Calculated properties

Compound & Symmetry & Case & measured & Functional & Remark & Result \\
\hline
Bi2In4Te9 & P21/m & (101) surface & - & r²SCAN+rVV10 & - & electron affinity (semilocal DFT) 4.09 eV; ionization potential (semilocal DFT) 4.73 eV \\
Ba3Si2As4 & C2/c & (001) surface & - & r²SCAN & - & electron affinity (semilocal DFT) 2.81 eV; ionization potential (semilocal DFT) 3.86 eV \\
ErInF$_{6}$ & #225 & (100) facet & - & r²SCAN+rVV10 & 4f levels left out & electron affinity (semilocal DFT) 4.45 eV; ionization potential (semilocal DFT) 11.21 eV \\
MgSbO2Cl & P21/m & (100) surface & - & r²SCAN+rVV10 & - & electron affinity (semilocal DFT) 4.14 eV; ionization potential (semilocal DFT) 7.78 eV \\
CdGaAsS & #160 & (11-20) facet & - & r²SCAN+rVV10 & - & electron affinity (semilocal DFT) 4.42 eV; ionization potential (semilocal DFT) 5.46 eV \\
MgNiSiO$_{4}$ olivine & - & (100) facet & - & r²SCAN+U+rVV10 & - & electron affinity (semilocal DFT) 1.70 eV; ionization potential (semilocal DFT) 6.10 eV \\
LiGe2N3 & Cmc21 & (110) surface & - & r²SCAN+rVV10 & - & electron affinity (semilocal DFT) 2.32 eV; ionization potential (semilocal DFT) 5.98 eV \\
Rb$_{3}$PSe$_{4}$ & #217 & (110) facet & - & r²SCAN+rVV10 & - & electron affinity (semilocal DFT) 1.44 eV; ionization potential (semilocal DFT) 3.48 eV \\
CaSnF$_{6}$ & #225 & (100) facet & - & r²SCAN+rVV10 & - & electron affinity (semilocal DFT) 3.81 eV; ionization potential (semilocal DFT) 10.46 eV \\
orthorhombic LaScO$_{3}$ & #62 & (100) facet & - & r²SCAN+rVV10 & - & electron affinity (semilocal DFT) 1.77 eV; ionization potential (semilocal DFT) 6.28 eV \\
Cu$_{2}$BeGeTe$_{4}$ & #82 & (100) facet & - & r²SCAN+rVV10 & - & electron affinity (semilocal DFT) 4.20 eV \\
α-Al2O3 & R-3c & (0001) surface & Al2O3 (phase not stated): electron affinity = 1.92 eV & r²SCAN+rVV10 & about 0.6 eV more on a face of like energy & electron affinity (semilocal DFT) -0.45 eV; ionization potential (semilocal DFT) 6.69 eV \\
Ac3AlSe6 & Cmc21 & (110) surface & - & r²SCAN+rVV10 & - & electron affinity (semilocal DFT) 3.10 eV; ionization potential (semilocal DFT) 5.50 eV \\
normal spinel MgAl$_{2}$O$_{4}$ & - & (100) facet & - & r²SCAN+rVV10 & a learned potential puts a cut that couldn't be used 0.15 J/m² lower & electron affinity (semilocal DFT) 0.64 eV; ionization potential (semilocal DFT) 6.85 eV \\
Li$_{2}$BeSiO$_{4}$ & #7 & (010) facet & - & r²SCAN & - & electron affinity (semilocal DFT) 0.15 eV; ionization potential (semilocal DFT) 7.06 eV \\
Bi$_{3}$AsTe$_{6}$ & #160 & (0001) facet & - & r²SCAN+rVV10 & from the mean of two unlike faces & electron affinity (semilocal DFT) 4.39 eV; ionization potential (semilocal DFT) 4.70 eV \\
Sc$_{3}$VO$_{6}$ & #148 & (21-34) facet & - & r²SCAN+rVV10 & about 0.5 eV more on a face of like energy & electron affinity (semilocal DFT) 2.74 eV; ionization potential (semilocal DFT) 3.45 eV \\
HgGaSbTe & #160 & (11-20) facet & - & r²SCAN+rVV10 & - & electron affinity (semilocal DFT) 4.57 eV; ionization potential (semilocal DFT) 4.64 eV \\
AlSiTe$_{3}$ & #162 & (0001) facet & - & r²SCAN+rVV10 & - & electron affinity (semilocal DFT) 4.22 eV; ionization potential (semilocal DFT) 5.51 eV \\
Hf$_{2}$ON$_{2}$ & #1 & (11-3) facet & - & r²SCAN+rVV10 & - & electron affinity (semilocal DFT) 3.40 eV; ionization potential (semilocal DFT) 5.73 eV \\
spinel CoCr2O4 & Fd-3m & (100) surface & - & r²SCAN+rVV10 & about 0.6 eV less on a face of like energy & electron affinity (semilocal DFT) 2.79 eV; ionization potential (semilocal DFT) 4.43 eV \\
Ba$_{3}$Sc$_{2}$O$_{6}$ & #139 & (001) facet & - & r²SCAN+rVV10 & - & electron affinity (semilocal DFT) 1.75 eV; ionization potential (semilocal DFT) 4.11 eV \\
weberite-type Ho$_{3}$TaO$_{7}$ & - & (011) facet & - & r²SCAN & 4f levels left out & electron affinity (semilocal DFT) 2.55 eV; ionization potential (semilocal DFT) 6.57 eV \\
LiGaSi$_{2}$O$_{6}$ clinopyroxene & #15 & (110) facet & - & r²SCAN & - & electron affinity (semilocal DFT) 3.12 eV; ionization potential (semilocal DFT) 8.46 eV \\
monoclinic Cu$_{2}$SiS$_{3}$ & - & (010) facet & - & r²SCAN+rVV10 & - & electron affinity (semilocal DFT) 3.70 eV; ionization potential (semilocal DFT) 5.37 eV \\
PbTi$_{2}$O$_{6}$ & #12 & (10-1) facet & - & r²SCAN+rVV10 & about 0.3 eV more on a face of like energy & electron affinity (semilocal DFT) 6.11 eV; ionization potential (semilocal DFT) 7.55 eV \\
CsHgScTe$_{3}$ & #63 & (010) facet & - & r²SCAN+rVV10 & about 1.8 eV more on a face of like energy & electron affinity (semilocal DFT) 1.46 eV; ionization potential (semilocal DFT) 2.49 eV \\
NaBiSeS & #12 & (010) facet & - & r²SCAN+rVV10 & - & electron affinity (semilocal DFT) 3.85 eV; ionization potential (semilocal DFT) 4.79 eV \\
CaPbCl$_{4}$ & #12 & (100) facet & - & r²SCAN+rVV10 & - & electron affinity (semilocal DFT) 3.55 eV; ionization potential (semilocal DFT) 7.54 eV \\
TaBO4 & I41/amd & (101) surface & - & r²SCAN & - & electron affinity (semilocal DFT) 3.34 eV; ionization potential (semilocal DFT) 7.38 eV \\
Tl$_{4}$AgBr$_{4}$F & #71 & (010) facet & - & r²SCAN+rVV10 & about 0.5 eV more on a face of like energy; the crystal distorts in a learned potential & electron affinity (semilocal DFT) 3.33 eV; ionization potential (semilocal DFT) 5.42 eV \\
diamond-cubic Ge & #227 & (100) facet & Ge (Fd-3m): ionisation energy = 4.8 eV (vacuum-cleaved surface); Ge (cubic, Fd-3m): electron affinity = 4 eV & r²SCAN+rVV10 & - & electron affinity (semilocal DFT) 4.16 eV; ionization potential (semilocal DFT) 4.61 eV \\